Computed values

r2SCAN run on Sc5Ni4Ru (P4/mmm) finished: N(E_F) = 0.59 per eV per atom
r2SCAN run on Ca8PdAu2 (Cm) finished: N(E_F) = 0.69 per eV per atom
r2SCAN run on Y2Au6Ga (P-3m1) finished: N(E_F) = 0.38 per eV per atom
r2SCAN run on Hf4CuGe (I422) finished: N(E_F) = 1.07 per eV per atom
r2SCAN run on Sr2ZnAl (P21/m) finished: N(E_F) = 0.54 per eV per atom
r2SCAN run on Ca4GaSn3 (Pmm2) finished: N(E_F) = 0.24 per eV per atom
r2SCAN run on Ca2AuSn (Fm-3m) finished: N(E_F) = 0.47 per eV per atom
r2SCAN run on LaZn7Al5 (Imm2) finished: N(E_F) = 0.33 per eV per atom
r2SCAN run on BaAg6Ge2 (P4/mmm) finished: N(E_F) = 0.30 per eV per atom
r2SCAN run on Nb4GeB (P4/mcc) finished: N(E_F) = 0.43 per eV per atom
r²SCAN+rVV10 run on 4H-NbSe2 (P-6m2) finished: N(E_F) = 0.34 per eV per atom
r2SCAN run on Ag6Sn (R-3m) finished: N(E_F) = 0.25 per eV per atom